* RuNiAgAl2 [I4mm], biaxial ε_∥ = +2.25%, (001) plane: DFT-PBEsol ρ_0λ along c 15.96 10⁻¹⁶ Ω m², strain-induced change in total energy 9.884 meV per atom, mean biaxial stress (tension positive) 5.171 GPa